Computed values

We ran EAM (force field) on the (100) surface of PtCu3 in P2/m (8.4 Å film) and found that its surface energy γ is 2.30 J m⁻². When the (001) surface of BeO in P42/mnm (9.4 Å film) is calculated with DFT-PBEsol, the ionization potential is 6.99 eV. When Mg5Zn2O7 in P-1, #2 is calculated with DFT-PBE, the unit-cell edge length a is 3.024 Å, the b-axis length is 6.751 Å and the length of lattice vector c is 7.404 Å. When the neutral Ge vacancy (next to 2 Pd, 4 Pt and 2 Si) in PtPdGeSi in Pm, #6 (calculated in a cell of 32 atoms) is calculated with DFT (LDA), the mean radial displacement of the defect's first coordination shell (positive outward) is -0.033 Å and the maximum host-atom displacement Δr_max is 0.110 Å.